Simulation summary

r2SCAN+rVV10 predicts that the etch step (*CH2)Si(CH3)3 + HF(g) + H2O(g) → *CH3 + H2O(g) + SiF(CH3)3(g) (HF breaking the last Si-C back bond, with H2O as the proton's relay) on α-cristobalite SiO₂(101) at a single-silanol coverage of 4.9 groups/nm² (1.63 nm² surface cell) has a length of the new C-H bond in the product of 1.09 Å.